Calculated properties

| Crystal | Space group | System | Method | Result |
|---|---|---|---|---|
| silver gold fluoride (AgAuF3) | P2_1/c, no. 14 | - | r2SCAN | m*_DOS (electrons) 1.9 m0; conduction band effective density of states Nc at 300 K 6.4e+19 cm⁻³; energy separation to the next conduction band 0.13 eV; mh* 15 m0; hole DOS mass mdh 20 m0; effective DOS Nv (T = 300 K) 2.2e+21 cm⁻³ |
| intermetallic CaRhZn11 | C2/m, no. 12 | - | r2SCAN | volume 15 Å3/atom |
| intermetallic Mg3PtBi | P2_1/m, no. 11 | - | r2SCAN | shortest Mg–Pt bond length 2.54 Å; shortest Mg–Bi bond length 2.95 Å |
| chromium rhodium arsenide (Cr5Rh6As) | Immm, no. 71 | - | r2SCAN | shortest Rh–As bond length 2.51 Å; shortest Cr–Rh bond length 2.53 Å; distance between nearest chromium atoms 2.67 Å |
| calcium copper fluoride (CaCu2F8) | I422, no. 97 | - | r2SCAN | m*_DOS (electrons) 7.4 m0; conduction band effective density of states Nc at 300 K 5e+20 cm⁻³; energy separation to the next conduction band 0.05 eV; mh* 7.2 m0; hole DOS mass mdh 12 m0; effective DOS Nv (T = 300 K) 1e+21 cm⁻³ |
| intermetallic Ti5TaRu6 | Immm, no. 71 | - | r2SCAN | PDOS(EF) of titanium 3d orbitals per eV per atom of Ti 0.30; PDOS(EF) of tantalum 5d orbitals per eV per atom of Ta 0.25; PDOS(EF) of ruthenium 4d orbitals per eV per atom of Ru 0.12 |
| LaSbO | C2/m | - | r2SCAN | n(Sb 5p) per atom summed over filled states 3.4; DOS-weighted average of E − EF over occupied Sb 5p states -3.06 eV; n(O 2p) per atom summed over filled states 4.7; DOS-weighted average of E − EF over occupied O 2p states -4.98 eV |
| GaCdBrCl4 | C2/m, no. 12 | - | r2SCAN+rVV10 | Bader volume averaged over Cd sites 20.3 Å3; Bader volume averaged over Ga sites 11.2 Å3; Bader volume averaged over Br sites 38.0 Å3; Bader volume averaged over Cl sites 34.0 Å3 |
| intermetallic Ag4Al7 | P1, no. 1 | - | r2SCAN | shortest Ag–Al bond length 2.76 Å; distance between nearest aluminum atoms 2.78 Å |
| europium ytterbium nitride (Eu2YbN2) | P-3m1, no. 164 | - | r2SCAN+rVV10 | magnetization 1.65 T; spin polarization at the Fermi level 87 % |
| potassium zinc tin phosphide (K2Zn3SnP4) | Cm, no. 8 | - | r2SCAN | calculated minimum vertical gap between the valence and conduction bands 0.46 eV; calculated Eg (with SOC) 0.46 eV |
| Sb7O5F11 | C2, no. 5 | 121Sb Mössbauer parameters | r2SCAN | site-averaged isomer shift δIS (rel. to InSb) -5.93 mm/s |
| Zr2Co | Immm | - | r2SCAN | reflectance (λ = 450 nm) 53 %; reflectance (λ = 550 nm) 55 %; reflectance (λ = 633 nm) 56 %; reflectance (λ = 650 nm) 56 % |
| LaCu4GeP2 | P4/nmm | - | r2SCAN | CIELAB lightness L* 76; redness (a*) -3; CIE b* -4; C* 5 |
| Pu2I3F | C2/m, no. 12 | - | r2SCAN+rVV10 | n(F 2p) per atom summed over filled states 5.4; band center ε_2p − E_VBM of occupied F states -7.88 eV |
| intermetallic Zr3Pd | Cmcm, no. 63 | - | r2SCAN | D(EF) 1.04 per eV per atom |
| calcium zinc platinum oxide (Ca2ZnPtO6) | P2_1/c, no. 14 | - | r2SCAN | local magnetic moment on Pt 0.56 μ_B |
| HoRbP4O12 | P2_1/c, no. 14 | - | r2SCAN | shortest P–O bond length 1.48 Å; shortest Ho–O bond length 2.27 Å; shortest Rb–O bond length 2.90 Å |
| Ba2MnH6P4O16 | P2_1/c, no. 14 | - | r2SCAN+U | bandgap pressure coefficient αP 15.5 meV/GPa; calculated band-gap deformation potential dE_g/d ln V -0.90 eV; calculated aV (lowest direct gap) -0.91 eV; d ln μ/d ln V of the magnetic moment μ 0.00; bulk modulus of elasticity 58.3 GPa |
| Rb2TlYF6 | P21/c | - | r2SCAN | calculated minimum vertical gap between the valence and conduction bands 5.61 eV; calculated Eg (with SOC) 5.20 eV |
| yttrium palladium boride (Y2Pd6B) | R-3m, no. 166 | - | r2SCAN | bare intraband plasma frequency ħω_p 3.21 eV; smallest principal value of unscreened ħω_p 3.02 eV; lowest plasmon frequency 10.79 eV; solar absorptivity of the opaque material 46 %; T_lum (film thickness 10 nm) 23 %; spectral extent of optical hyperbolicity 0.00 eV |
| rubidium lithium cerium sulfide (Rb2Li2CeS4) | C2/m, no. 12 | - | r2SCAN+rVV10 | electron effective mass along the b axis 21 m0 |
| intermetallic SrMgZnIn2 | I-4m2, no. 119 | - | r2SCAN | formation energy -0.3 eV per atom |
| Y2CoF8 | C2/m | - | r2SCAN+U | E(VB) − E(VB−1) in the spin channel of the valence-band maximum 0.20 eV; absolute energy difference between the majority- and minority-spin VBMs 0.86 eV |